Computed values

optB88-vdW//rev-vdW-DF2 predicts that C<sub>6</sub>H<sub>6</sub> adlayer on the Si-terminated MoSi<sub>2</sub>(112) surface (tetragonal phase) (lateral cell area: 1.24 nm²) (remark: not checked against measurements; the surface itself rearranges; a forced packing, past saturation) has a mean adsorption energy per adsorbate (negative if bound) (3.2 per nm²) of 0.75 eV.

optB88-vdW//rev-vdW-DF2 gives an adlayer of tmeda on Co/Si-terminated CoSi2(110) (1.21 nm² cell, tmeda: tetramethylethylenediamine) (remark: not checked against measurements) a mean adsorption energy per adsorbate (negative if bound) (0.8 per nm²) of -1.61 eV, a mean adsorption energy per adsorbate (negative if bound) (1.6 per nm²) of -1.45 eV and a mean adsorption energy per adsorbate (negative if bound) (2.5 per nm²) of -1.22 eV.

optB88-vdW//rev-vdW-DF2 gives an adlayer of tmeda on Co(0001) (1.33 nm² cell, tmeda: tetramethylethylenediamine) (remark: not checked against measurements) a mean adsorption energy per adsorbate (negative if bound) (0.8 per nm²) of -1.64 eV, a mean adsorption energy per adsorbate (negative if bound) (1.5 per nm²) of -1.48 eV, a mean adsorption energy per adsorbate (negative if bound) (2.3 per nm²) of -1.29 eV and a mean adsorption energy per adsorbate (negative if bound) (3.0 per nm²) of -1.15 eV.

rev-vdW-DF2 gives AlCl on Pt(111) (lateral cell area: 1.29 nm²) (remark: not checked against measurements; may be far too high, as forms that rebuild the surface were set aside) a mean adsorption energy per adsorbate (negative if bound) (9.3 per nm²) of -3.58 eV.

rev-vdW-DF2 predicts that NO on Ru(10-15) (lateral cell area: 1.35 nm²) has a mean adsorption energy per adsorbate (negative if bound) (0.7 per nm²) of -3.22 eV, a mean adsorption energy per adsorbate (negative if bound) (3.0 per nm²) of -3.08 eV, a mean adsorption energy per adsorbate (negative if bound) (4.4 per nm²) of -3.01 eV, a mean adsorption energy per adsorbate (negative if bound) (5.9 per nm²) of -2.97 eV, a mean adsorption energy per adsorbate (negative if bound) (7.4 per nm²) of -2.87 eV and a mean adsorption energy per adsorbate (negative if bound) (8.9 per nm²) of -2.81 eV.

rev-vdW-DF2 predicts that C<sub>6</sub>H<sub>6</sub> on W(110) (lateral cell area: 1.14 nm²) (remark: not checked against measurements) has a mean adsorption energy per adsorbate (negative if bound) (0.9 per nm²) of -2.53 eV, a mean adsorption energy per adsorbate (negative if bound) (1.8 per nm²) of -2.50 eV, a mean adsorption energy per adsorbate (negative if bound) (2.6 per nm²) of -2.08 eV and a mean adsorption energy per adsorbate (negative if bound) (3.5 per nm²) of -1.60 eV.

optB88-vdW//rev-vdW-DF2 predicts that an adlayer of NH3 on Ni/Si-terminated NiSi(010) (axes b < a < c) (1.16 nm² cell) (remark: not checked against measurements) has a mean adsorption energy per adsorbate (negative if bound) (0.9 per nm²) of -1.07 eV, a mean adsorption energy per adsorbate (negative if bound) (3.5 per nm²) of -0.89 eV, a mean adsorption energy per adsorbate (negative if bound) (5.2 per nm²) of -0.69 eV and a mean adsorption energy per adsorbate (negative if bound) (6.9 per nm²) of -0.58 eV.

rev-vdW-DF2 gives CO adlayer on Si-terminated RhSi(011), MnP structure type, axes chosen so that b < a < c (lateral cell area: 1.58 nm²) (remark: not checked against measurements) a mean adsorption energy per adsorbate (negative if bound) (0.6 per nm²) of -1.28 eV, a mean adsorption energy per adsorbate (negative if bound) (2.5 per nm²) of -1.23 eV, a mean adsorption energy per adsorbate (negative if bound) (5.1 per nm²) of -1.24 eV, a mean adsorption energy per adsorbate (negative if bound) (10.1 per nm²) of -0.96 eV, a mean adsorption energy per adsorbate (negative if bound) (10.7 per nm²) of -0.90 eV and a mean adsorption energy per adsorbate (negative if bound) (11.4 per nm²) of -0.83 eV.

rev-vdW-DF2 predicts that an adlayer of CH3 on Ni-terminated δ-Ni2Si(100) (axes b < a < c) (1.05 nm² cell) (remark: not checked against measurements) has a mean adsorption energy per adsorbate (negative if bound) (9.6 per nm²) of -1.77 eV.

optB88-vdW//rev-vdW-DF2 predicts that an adlayer of NO on Co/Si-terminated CoSi(100) (1.17 nm² cell) (remark: not checked against measurements; the surface itself rearranges) has a mean adsorption energy per adsorbate (negative if bound) (10.2 per nm²) of -1.77 eV.

r2SCAN+rVV10//rev-vdW-DF2 predicts that an adlayer of NO on Ru/Si-terminated CsCl-type RuSi(110) (0.97 nm² cell) (remark: not checked against measurements) has a mean adsorption energy per adsorbate (negative if bound) (1.0 per nm²) of -1.92 eV, a mean adsorption energy per adsorbate (negative if bound) (4.1 per nm²) of -1.82 eV, a mean adsorption energy per adsorbate (negative if bound) (6.2 per nm²) of -1.75 eV, a mean adsorption energy per adsorbate (negative if bound) (8.2 per nm²) of -1.70 eV, a mean adsorption energy per adsorbate (negative if bound) (9.3 per nm²) of -1.63 eV and a mean adsorption energy per adsorbate (negative if bound) (10.3 per nm²) of -1.47 eV.

r2SCAN+rVV10//rev-vdW-DF2 gives an adlayer of AlF on Al/Co-terminated CoAl(110) (0.91 nm² cell) (remark: not checked against measurements; the slab's lower magnetic state isn't used) a mean adsorption energy per adsorbate (negative if bound) (1.1 per nm²) of -3.38 eV, a mean adsorption energy per adsorbate (negative if bound) (6.6 per nm²) of -3.57 eV, a mean adsorption energy per adsorbate (negative if bound) (8.8 per nm²) of -3.57 eV, a mean adsorption energy per adsorbate (negative if bound) (9.9 per nm²) of -3.46 eV, a mean adsorption energy per adsorbate (negative if bound) (11.0 per nm²) of -3.33 eV and a mean adsorption energy per adsorbate (negative if bound) (12.1 per nm²) of -3.17 eV.

r2SCAN+rVV10//rev-vdW-DF2 predicts that an adlayer of tmeda on Ni(111) (0.85 nm² cell, tmeda: tetramethylethylenediamine) (remark: not checked against measurements) has a mean adsorption energy per adsorbate (negative if bound) (1.2 per nm²) of -1.92 eV and a mean adsorption energy per adsorbate (negative if bound) (2.4 per nm²) of -1.27 eV.

RPBE//rev-vdW-DF2 gives CH<sub>3</sub> on Mo(110) (lateral cell area: 1.12 nm²) (remark: at best metastable in rev-vdW-DF2; a forced packing, past saturation) a mean adsorption energy per adsorbate (negative if bound) (12.5 per nm²) of -0.82 eV.

optB88-vdW//rev-vdW-DF2 gives CH<sub>2</sub>CHCHCH<sub>2</sub> on Rh(211) (lateral cell area: 1.07 nm²) (remark: at best metastable in rev-vdW-DF2; a forced packing, past saturation) a mean adsorption energy per adsorbate (negative if bound) (4.7 per nm²) of -1.35 eV.

r2SCAN+rVV10//rev-vdW-DF2 predicts that surface-bound N(CH<sub>3</sub>)<sub>3</sub> on the mixed Al/Rh-terminated (110) plane of RhAl (lateral cell area: 1.01 nm²) (remark: not checked against measurements) has a mean adsorption energy per adsorbate (negative if bound) (1.0 per nm²) of -1.13 eV, a mean adsorption energy per adsorbate (negative if bound) (2.0 per nm²) of -1.02 eV and a mean adsorption energy per adsorbate (negative if bound) (3.0 per nm²) of -0.78 eV.